Computed values

OH-terminated amorphous SiO2 (4.1 OH nm⁻²), reaction C4H12NOSi* + H* → C4H13NOSi at a full inhibitor layer of bis(dimethylamino)dimethylsilane (bound by SiMe2(NMe2)2 + H* → SiC4H12N* + C2H7N; 2.1 per nm²), A = 1.45 nm² per cell / transition-state theory on HSE06-D3(BJ)//r2SCAN+rVV10 (remark: r2SCAN+rVV10 missed its lab check on layers' densities and losses; one patch of a glass that a learned potential made; the adsorbed product is no minimum; the slab has a lower form) / activation energy from the local Arrhenius slope for gaseous product desorption at 250 °C 0.56 eV / lg(k_des/s⁻¹) for gaseous product desorption, T = 250 °C 12.5
(0001) surface of β-Si3N4 with 6.0 OH and 6.0 NH groups per square nanometre, reaction O-H* + Ru(EtCp)2 → O-Ru(EtCp)* + EtCpH (Ru(EtCp)2 = bis(ethylcyclopentadienyl)ruthenium) at a full inhibitor layer of bis(dimethylamino)dimethylsilane (bound by SiMe2(NMe2)2 + H* → SiC4H12N* + C2H7N; 2.0 per nm²), less one molecule per cell,, 1.50 nm² slab cell, gas phase at 10 Pa / transition-state theory on rev-vdW-DF2//r2SCAN+rVV10 (remark: not checked against measurements; the slab has a lower form; with estimated vibrations) / activation energy from the local Arrhenius slope for gaseous product desorption at 250 °C 1.29 eV / lg(k_des/s⁻¹) for gaseous product desorption, T = 250 °C 7.2
OH-terminated amorphous Al2O3 (7.2 OH nm⁻²), reaction OH* + BuCCH → C6H9* + H2O (BuCCH = 1-hexyne), 1.11 nm² slab cell, gas phase at 10 Pa / transition-state theory on HSE06-D3(BJ)//r2SCAN+rVV10 (remark: not checked against measurements; one patch of a glass that a learned potential made; the slab has a lower form) / activation energy from the local Arrhenius slope for gaseous product desorption at 250 °C 0.98 eV / lg(k_des/s⁻¹) for gaseous product desorption, T = 250 °C 7.3
amorphous TiO2 with 4.1 OH per nm², reaction O-H* + Mo(NtBu)2(NMe2)2 → O-Mo(NtBu)2(NMe2)* + HNMe2 (Mo(NtBu)2(NMe2)2 = bis(tert-butylimido)bis(dimethylamido)molybdenum), 1.46 nm² cell, gas at 10 Pa / transition-state theory on optB88-vdW//r2SCAN+rVV10 (remark: not checked against measurements; one patch of a glass that a learned potential made; with estimated vibrations) / activation energy from the local Arrhenius slope for gaseous product desorption at 250 °C 1.57 eV / lg(k_des/s⁻¹) for gaseous product desorption, T = 250 °C 1.9